With B3LYP-D4/C-PCM with no outer waters, we obtain for the [MoOF3(OH)2]²⁻ anion in water (doublet state, octahedral geometry) a shortest Mo–F bond distance of 2.021 Å, a longest bonded Mo–F distance of 2.071 Å, a bond distance between molybdenum and the oxo oxygen of 1.714 Å and a molybdenum–hydroxide bond length of 1.984 Å.

With B3LYP-D4/C-PCM with no outer waters, we obtain for aqueous [MoF3(OH)2(H2O)]⁻ (distorted octahedral, triplet) a shortest Mo–F bond distance of 1.975 Å, a longest bonded Mo–F distance of 2.020 Å, a shortest Mo–OH bond length of 1.915 Å, a maximum Mo–O bond length to a hydroxide ligand of 1.937 Å and a length of the Mo–O(aqua) bond of 2.304 Å.